Simulation summary

crystal, system, theory, offset of occupied surface levels above the VB edge [eV], energy of the lowest unoccupied surface state below the CBM [eV], azimuthally averaged tensile surface stress [N/m]
antifluorite dimagnesium carbide, "(110) slab, a half layer of Mg2C termination above Mg2C", r2SCAN, 0.27, 0.13, 1.5